{"formula": "Fe15Pd", "sg": "Pm-3m", "case": "neutral Pd-on-Fe antisite (site 4 of 4), 32-atom cell", "xc": "PBEsol", "DOS near E_F (about ±0.4 eV) [states/eV per atom]": 0.975, "degree of spin polarisation around E_F [%]": 6.76, "net spin magnetic moment per cell [μB]": 69.48, "maximum atom-resolved spin moment [μB]": 2.430}
{"formula": "HgCd₂Se₂Te", "sg": "Imm2, #44", "case": "(010) surface, thickness t = 11.1 Å", "xc": "Stillinger-Weber (force field)", "surface energy σ [J m⁻²]": 0.6}